Within r²SCAN+rVV10, Ac2O2Se (I4/mmm) is found to have a net moment of 0.00 μB per atom.
Ba5TeS4 (I4/m) was studied in r²SCAN+rVV10, where its net moment equals 0.00 μB per atom.
Within r²SCAN+rVV10, BiRh3S6 (R-3) is found to have a net moment of 0.00 μB per atom.
Within r²SCAN, VCr3Al2 (P4mm) is found to have a net moment of 0.07 μB per atom.
Within r²SCAN+rVV10, Ti3PtP2 (Imm2) is found to have a net moment of 0.00 μB per atom.
Within r²SCAN, Fe9C (P6_3mc) is found to have a net moment of 2.36 μB per atom.
TiMoPt2 (P2_1/m) was studied in r²SCAN, where its net moment equals 0.00 μB per atom.
Within r²SCAN, LaAu2InO4 (P4mm) is found to have a net moment of 0.00 μB per atom.